## Ba2GaSb2 [C2/m]
r2SCAN+rVV10 results
mean Bader effective charge QB of Ba: 1.25 e
mean Bader effective charge QB of Ga: -0.17 e
mean Bader effective charge QB of Sb: -1.17 e

## TiNiPd2Pt2 intermetallic [Pmc21]
r2SCAN results
mean Bader effective charge QB of Ti: 1.64 e
mean Bader effective charge QB of Ni: 0.03 e
mean Bader effective charge QB of Pd: -0.16 e
mean Bader effective charge QB of Pt: -0.67 e

## C17H14O6 [P-1]
r2SCAN+rVV10 results
mean Bader effective charge QB of C: 0.29 e
mean Bader effective charge QB of H: 0.15 e
mean Bader effective charge QB of O: -1.19 e

## SrLa3Co2Ti2O12 [C222]
r2SCAN+U results
mean Bader effective charge QB of Sr: 1.63 e
mean Bader effective charge QB of La: 2.17 e
mean Bader effective charge QB of Co: 1.59 e
mean Bader effective charge QB of Ti: 2.35 e
mean Bader effective charge QB of O: -1.33 e

## BaSnAs2 (barium tin arsenide) [I4/mcm]
r2SCAN+rVV10 results
mean Bader effective charge QB of Ba: 1.32 e
mean Bader effective charge QB of Sn: 0.72 e
mean Bader effective charge QB of As: -1.02 e

## Ti2Co2Ga intermetallic [P4/mbm]
r2SCAN results
mean Bader effective charge QB of Ti: 1.33 e
mean Bader effective charge QB of Co: -1.14 e
mean Bader effective charge QB of Ga: -0.39 e

## hexahydroborite (Ca[B(OH)4]2·2H2O)
r2SCAN+rVV10 results
mean Bader effective charge QB of Ca: 1.65 e
mean Bader effective charge QB of H: 0.63 e
mean Bader effective charge QB of B: 2.44 e
mean Bader effective charge QB of O: -1.41 e

## NbRuTe2 (niobium ruthenium telluride) [P21/c]
r2SCAN+rVV10 results
mean Bader effective charge QB of Ru: -0.48 e
mean Bader effective charge QB of Nb: 1.19 e
mean Bader effective charge QB of Te: -0.35 e

## Y6Co2Ga intermetallic [Immm]
r2SCAN results
mean Bader effective charge QB of Y: 1.06 e
mean Bader effective charge QB of Co: -1.99 e
mean Bader effective charge QB of Ga: -2.39 e

## Ni3CuZn4 [I4/mmm]
r2SCAN results
mean Bader effective charge QB of Ni: -0.24 e
mean Bader effective charge QB of Cu: -0.12 e
mean Bader effective charge QB of Zn: 0.21 e

## Pr2Ni2I (praseodymium nickel iodide) [Cmcm]
r2SCAN+rVV10 results
mean Bader effective charge QB of Pr: 1.38 e
mean Bader effective charge QB of Ni: -0.96 e
mean Bader effective charge QB of I: -0.84 e

## Y4GeSe3 [I4/mmm]
r2SCAN results
mean Bader effective charge QB of Y: 1.73 e
mean Bader effective charge QB of Ge: -2.16 e
mean Bader effective charge QB of Se: -1.59 e

## Hf2FeCoPt2Al2 [P-4m2]
r2SCAN results
mean Bader effective charge QB of Hf: 1.67 e
mean Bader effective charge QB of Fe: -0.61 e
mean Bader effective charge QB of Co: -0.61 e
mean Bader effective charge QB of Pt: -2.65 e
mean Bader effective charge QB of Al: 1.59 e

## La8CuZn2 [C2/m]
r2SCAN results
mean Bader effective charge QB of La: 0.60 e
mean Bader effective charge QB of Cu: -1.63 e
mean Bader effective charge QB of Zn: -1.57 e

## CdV2O4 [I41/a]
r2SCAN+U results
mean Bader effective charge QB of Cd: 1.28 e
mean Bader effective charge QB of V: 1.94 e
mean Bader effective charge QB of O: -1.29 e

## Y2Zn3In3 intermetallic [Pmmm]
r2SCAN results
mean Bader effective charge QB of Y: 1.49 e
mean Bader effective charge QB of Zn: -0.46 e
mean Bader effective charge QB of In: -0.53 e